Q: What does DFT-HSE06 give for a Ga vacancy with added 2 H near the interface of Si3N4 on the polar faces of Al0.25Ga0.75N (in Al$_{0.25}$Ga$_{0.75}$N, 3.2 Å from the metal-polar Al$_{0.25}$Ga$_{0.75}$N(0001)/Si$_{3}$N$_{4}$ interface (no. 1)) (remark: one site in one model; not checked against measurements)?
A: The binding energy (positive if bound) relative to 2 separate atoms of interstitial H 5.8 Å into the Al0.25Ga0.75N (Fermi level at mid-gap of Al0.25Ga0.75N) is 5.41 eV and the binding energy (positive if bound) relative to 2 separate atoms of interstitial H 5.8 Å into the Al0.25Ga0.75N (Fermi level at the CBM of Al0.25Ga0.75N) is 4.12 eV.